Computed values

compound & space group & case & theory & remark & ΔE$_{sub}$ [eV] \\
\hline
ordered SrHf$_{0.75}$Zr$_{0.25}$O$_{3}$ & P$\bar{1}$, #2 & P substitutional on O (PO) (site 6 of 6), 1 in 24 & HSE06 & doubtful: two programs disagree under PBEsol & 7.75 \\
Ca5Y3S8 & R-3m & Pb substituting for Ca (site 1 of 3), 1 in 10 & HSE06 & - & 4.10 \\
ordered Rb$_{1.5}$K$_{0.5}$ZnSn & Pm, #6 & Cs substitutional on Rb (CsRb) (site 3 of 3), 1 in 12 & GGA-PBEsol & - & -0.06 \\
Y2PdGa7 & P-4m2 & Cd substituting for Ga (site 2 of 5), 1 in 28 & MACE-MPA-0 (machine-learned potential) & - & 0.16 \\
BaCa$_{3}$Pd & Pm$\bar{3}$m, #221 & Cd substitutional on Pd (CdPd), 1 in 8 & GGA-PBEsol & doubtful & 1.16 \\
Ga$_{3}$Rh$_{2}$Sr$_{2}$ & C2/m, #12 & Ni substitutional on Rh (NiRh), 1 in 8 & GGA-PBEsol & - & 0.67 \\
germanium(IV) selenide (GeSe$_{2}$) & I$\bar{4}$2d, #122 & Sn substitutional on Se (SnSe), 1 in 32 & LDA & doubtful: it includes the strain energy of another functional's geometry & 0.85 \\
MgRb$_{2}$Se$_{4}$Zn$_{2}$ & C2/m, #12 & Ca substitutional on Mg (CaMg), 1 in 4 & r²SCAN & - & -1.67 \\
La5AlSe8 & I-4 & Br substituting for Se (site 1 of 2), 1 in 16 & PET-OMat-S (machine-learned potential) & - & 0.26 \\
BaGa$_{6}$Mg$_{2}$ & Immm, #71 & La substitutional on Ba (LaBa), 1 in 4 & SOGGA & doubtful: it includes the strain energy of another functional's geometry & -0.28 \\
Mo$_{8}$Ta$_{3}$ & C2/m, #12 & Hf substitutional on Ta (HfTa) (site 2 of 2), 1 in 9 & rev-vdW-DF2 & doubtful: it includes the strain energy of another functional's geometry & 0.13 \\
Cu$_{2}$La$_{2}$O$_{5}$ & P4$_{2}$/m, #84 & Zr substitutional on La (ZrLa), 1 in 8 & WC & doubtful: it includes the strain energy of another functional's geometry & -0.08 \\
gallium sesquiselenide (Ga$_{2}$Se$_{3}$) & I4$_{1}$md, #109 & Bi substitutional on Se (BiSe) (3-fold site), 1 in 24 & GGA-PBEsol & - & 1.98 \\
MoO3-II & P21/m & Cr substituting for Mo, 1 in 8 & rVV10 & - & 1.76 \\
BaScP2O8 & P-3m1 & Si substituting for P, 1 in 6 & HSE06 & doubtful: it includes the strain energy of another functional's geometry & 2.76 \\
Ga$_{3}$NiRh$_{2}$ & P4/mmm, #123 & Zn substitutional on Ga (ZnGa) (14-fold site), 1 in 12 & MACE-MPA-0 (machine-learned potential) & - & 0.05 \\